a collision-limit estimate on CCSD(T)//PBE0-D3(BJ) predicts that the gas-phase reaction SiF3Br → SiF2Br + F (remark: not checked against measurements) has a common logarithm of an upper bound on the high-pressure-limit rate constant in s⁻¹ at 200 °C of -55.6, a common logarithm of an upper bound on the high-pressure-limit rate constant in s⁻¹ at 300 °C of -42.8 and a common logarithm of an upper bound on the high-pressure-limit rate constant in s⁻¹ at 400 °C of -33.7.
a collision-limit estimate on ωB97M-V//PBE0-D3(BJ) gives the gas-phase reaction PbEt → Pb + Et (remark: not checked against measurements; spin-orbit coupling is treated only roughly) a common logarithm of an upper bound on the high-pressure-limit rate constant in s⁻¹ at 200 °C of 2.4, a common logarithm of an upper bound on the high-pressure-limit rate constant in s⁻¹ at 300 °C of 4.7 and a common logarithm of an upper bound on the high-pressure-limit rate constant in s⁻¹ at 400 °C of 6.3.
a collision-limit estimate on r2SCAN-D4//PBE0-D3(BJ) gives the gas-phase reaction GaCp3 → GaCp2 + Cp (remark: not checked against measurements; a species has a lower, rearranged form) a common logarithm of an upper bound on the high-pressure-limit rate constant in s⁻¹ at 200 °C of -4.8, a common logarithm of an upper bound on the high-pressure-limit rate constant in s⁻¹ at 300 °C of -0.2 and a common logarithm of an upper bound on the high-pressure-limit rate constant in s⁻¹ at 400 °C of 2.9.
a collision-limit estimate on r2SCAN-D4//PBE0-D3(BJ) predicts that the gas-phase reaction MoCl5(NHMe2) → MoCl5 + HNMe2 (remark: not checked against measurements) has a common logarithm of an upper bound on the high-pressure-limit rate constant in s⁻¹ at 200 °C of 6.9, a common logarithm of an upper bound on the high-pressure-limit rate constant in s⁻¹ at 300 °C of 8.9 and a common logarithm of an upper bound on the high-pressure-limit rate constant in s⁻¹ at 400 °C of 10.4.